Computed values

## InP, Al_i center
HSE06 hybrid DFT results
remark: a lower state may be missing; this method missed its lab check
transition level above valence band (+3/+2): 0.78 eV
transition level below conduction band (+3/+2): 0.63 eV
transition level above valence band (+2/+1): 1.16 eV
transition level below conduction band (+2/+1): 0.26 eV

## SiOCH model surface of methylated a-SiO2 (2.8 Si-CH3/nm², 1.4 OH/nm²), reaction aniline → NHPh* + H* (by N-H scission, opening one of the surface's Si-O bonds), supercell area 1.45 nm², p_gas = 10 Pa
transition-state theory on r2SCAN+rVV10 results
remark: this method missed its lab check on sticking probabilities; one patch of a glass that a learned potential made; the slab may have a lower form
Arrhenius activation energy of the reaction from the adsorbed state (250 °C): 1.41 eV
log10 of the prefactor of the reaction from the adsorbed state in s⁻¹ (250 °C): 12.2
log10 of the rate constant of the reaction from the adsorbed state in s⁻¹ (250 °C): -1.5
log10 of the reverse rate constant in s⁻¹ (250 °C): 2.3
log10 of the forward rate per site in s⁻¹, ignoring the reverse reaction (250 °C): -6.8

## tetragonal (P42/nmc) Hf0.5Zr0.5O2 with Co on 9.38% of the cation sites and compensating vacancies on 4.69% of the O sites, stress-free, one quasi-random Zr15Hf14Co3O61 cell
r2SCAN+rVV10 results
remark: not checked against measurements
shortest edge of the pseudocubic cell: 5.061 Å
middle edge of the pseudocubic cell: 5.066 Å
longest edge of the pseudocubic cell: 5.148 Å

## gaseous SnCl2(NHMe2), name: dichloro(dimethylamine)tin
ωB97M-V//ωB97X-D3(BJ) results
change in the cation's energy on relaxing from the neutral's geometry: -0.49 eV

## gaseous SiCl2(NH2), name: amidodichlorosilicon
binary-encounter-Bethe (BEB) theory on Hartree-Fock orbitals with an ωB97M-V threshold results
remark: not checked against measurements
peak total electron-impact ionization cross section: 11.5 Å²
electron energy at the peak of the ionization cross section: 70 eV

## SiCl2/m-HfO2(-111) (clean surface), molecular adsorption, coverage 0.76 nm⁻²
r2SCAN+rVV10 results
remark: a bond of the surface opens
shortest bond from adsorbate Cl to surface Hf: 3.06 Å
shortest bond from adsorbate Si to surface O: 1.58 Å
largest change in Si-Cl bond length on adsorption: -0.050 Å

## amorphous In-Ga-Zn oxide (In:Ga:Zn = 2:2:1), Ga atom (bonded to 4 O; 2.44 Å from the defect) at interstitial H (charge -1; as a hydroxyl; nearest metals Ga at 2.4 Å, Zn at 2.4 Å, Ga at 2.6 Å, In at 2.8 Å and Zn at 2.9 Å)
r2SCAN meta-GGA results
remark: not checked against measurements; a learned potential made the glass; it may ionize in a larger cell; metals trap two of the electrons, and in HSE06 such forms are almost never as stable as charge +1; without the cell's charged background, about 0.2 eV higher per unit of positive charge; with the core hole its sign may differ
initial-state Ga 1s binding-energy shift (relative to its element's mean in the defect-free film): -0.17 eV
initial-state Ga 1s binding-energy shift (relative to the same atom without the defect): 0.06 eV

## clean C54 TiSi2(001) surface, Cl atom (in Cl4Ta; bonded to Ta, and to Ti of the surface; Cl-Ta 2.43 Å, Cl-surface Ti 2.43 Å; one of 2 alike) of reacted TaCl5 (split into Cl4Ta (on Si and Ti) and Cl (on Ti)), surface coverage 0.64 nm⁻²
r2SCAN ΔSCF on r2SCAN+rVV10 geometries results
remark: not checked against measurements; the thin slab distorts; the surface is metastable, as it has a lower form; other products may be lower
core-level Cl 2p3/2 binding-energy shift (relative to Cl bonded to Ta in gaseous TaCl5, the mean over its unlike such atoms, after adding the adsorbate-free surface's work function): -2.81 eV
initial-state part of the Cl 2p3/2 shift (relative to Cl bonded to Ta in gaseous TaCl5, the mean over its unlike such atoms, after adding the adsorbate-free surface's work function): -0.65 eV
final-state (screening) part of the Cl 2p3/2 shift (relative to Cl bonded to Ta in gaseous TaCl5, the mean over its unlike such atoms, after adding the adsorbate-free surface's work function): -2.16 eV

## Y-substituted m-phase HfO2 (P21/c) with an Y cation fraction of 6.25% and a compensating O-vacancy fraction of 1.56%, in-plane lattice fixed to the polar phase's (001) plane at -2% biaxial strain, most stable orientation of this phase, one Hf30Y2O63 special quasirandom structure
DFT-LDA results
remark: not checked against measurements
shortest edge of the pseudocubic cell: 4.893 Å
middle edge of the pseudocubic cell: 5.090 Å
longest edge of the pseudocubic cell: 5.307 Å

## Mo (Im-3m), N hopping between interstitial positions, in 1 bar NH3 + 1 bar H2, dilute limit assumed, compound phases excluded
RPBE + harmonic transition-state theory on rescaled r2SCAN geometries and vibrations results
remark: the same calculation in r2SCAN missed its lab check on diffusivities
log10 of the permeability in atoms/(m s) (100 °C): -6.0
log10 of the permeability in atoms/(m s) (400 °C): 7.3
log10 of the permeability in atoms/(m s) (800 °C): 13.6

## Rh thermal ALD process [RhCl(PF3)2]2/O2 on Rh(111), doses: 10 Pa for 2 s then 100 Pa for 10 s, with 5 s purges
a mean-field microkinetic model on RPBE//rev-vdW-DF2 (worse than guessing on published processes) results
remark: this model missed its lab check; no growth of Rh, with solid RhO2 favoured; that may be false, as this functional puts deposition too far uphill
net Rh growth per cycle (200 °C): 0.00 atoms/nm²
net Rh growth per cycle (300 °C): 0.00 atoms/nm²

## glassy Ga2O3, Ga atom (bonded to 5 O at 1.80 to 2.22 Å), sample 3, generated by quenching, no defect introduced
r2SCAN with semicore states results
remark: such values missed their lab check; a learned potential made the glass
quadrupole coupling C_Q of ⁷¹Ga: 25.8 MHz

## the gas-phase dissociative electron attachment e⁻ + FCO → CF⁻ + O
r2SCAN-D4//ωB97X-D3(BJ) results
remark: not checked against measurements
thermochemical threshold energy at 0 K: 6.42 eV

## the aqueous cleavage of the Si-N bond of SiF3-NHSiH3 (a cluster model of silicon nitride) by water (helped by ethylenediamine), 3 further explicit waters, etchant at 1 mol/L, associative path
LC-ωPBE-D3(BJ)/SMD//B3LYP-D4 results
remark: this method missed its lab check; in ωB97M-V/SMD it lies below a neighboring minimum, so is no barrier from that side
Gibbs energy of the fourth transition state relative to the separated reactants (H transfer, 25 °C): -25.8 kJ/mol
Gibbs energy of the fifth transition state relative to the separated reactants (Si-N breaks, 25 °C): -21.0 kJ/mol

## GaN, Cr_Ga center
r2SCAN with HSE06 band edges results
remark: such peaks were too low in GaN; this method missed its lab check on levels
emission peak if radiative (hole capture at charge 0): 1.78 eV

## In-Ga-Zn oxide (amorphous, 4:1:1 metal atomic ratio), O atom (bonded to 2 In and 1 Zn; to 3 In and 1 Zn without the defect; 3.83 Å from the defect) at an O vacancy holding two H (charge +2; as one H on metal and a hydroxyl; the missing O was bonded to 3 In and 1 Ga; nearest metals In at 2.2 Å, In at 2.2 Å, In at 2.3 Å, Ga at 2.4 Å and In at 3.1 Å)
r2SCAN meta-GGA results
remark: such values missed their lab check; a learned potential made the glass
quadrupole coupling C_Q of ¹⁷O: 4.02 MHz
field-gradient asymmetry η: 0.46

## loss of I⁻ from SiBrI3 on gas-phase electron attachment to leave neutral SiBrI2
ωB97M-V//ωB97X-D3(BJ) results
remark: not checked against measurements
thermochemical threshold energy at 0 K: -0.10 eV

## Ru (P63/mmc), (0001) I2 intrinsic stacking fault, ε_∥ = +2% (biaxial, in-plane, tension positive)
RPBE on r2SCAN geometries results
remark: not checked against measurements
fault energy: 642 mJ/m²

## splitting of SiH3CH3* into co-products CH3* and SiH3* on the (111) face of copper
optB88-vdW//rev-vdW-DF2 results
remark: not checked against measurements
reaction energy (each species adsorbed separately): 0.46 eV

## gas-phase reaction Si(CH2Ph)(OMe)3 → Si(OMe)3 + CH2Ph
PBE0-D3(BJ) results
Si-C distance to the leaving ligand in the reactant: 1.865 Å
total Wiberg-Mayer bond order to the leaving ligand: 0.78
relaxed force constant of the bond that breaks: 286 N/m
Bader charge on the leaving ligand in the reactant: -0.70 e
electronic dissociation energy to unrelaxed fragments: 408 kJ/mol

## the gas-phase dissociative electron attachment e⁻ + GaH2Et → GaHEt⁻ + H
ωB97M-V//ωB97X-D3(BJ) results
remark: not checked against measurements
thermochemical threshold energy at 0 K: 2.32 eV

## ScBr adsorbed on the Al/Sc termination of Al3Sc(111)
RPBE//rev-vdW-DF2 results
remark: the same calculation in rev-vdW-DF2 missed its lab check
formation energy (against Sc(s), HBr(g) and H2(g)): -2.03 eV

## gaseous Ni(dmap)2, name: bis(1-dimethylamino-2-propoxo)nickel
ωB97M-V//ωB97X-D3(BJ) results
electronic energy of the triplet relative to the singlet: 0.16 eV

## clean (10-10) surface of AlN, surface Al atom (bonded to 3 N, and to O of the adsorbate; 0.1 Å above the adsorbate-free surface's top heavy atom) beside reacted H2O (split into OH (on Al) and H (on N)), surface coverage 1.08 nm⁻²
HSE06 ΔSCF on r2SCAN+rVV10 geometries results
remark: its lab check passed, but had no case like this; other products may be lower
core-level Al 2p3/2 binding-energy shift (relative to the substrate's own line): 0.32 eV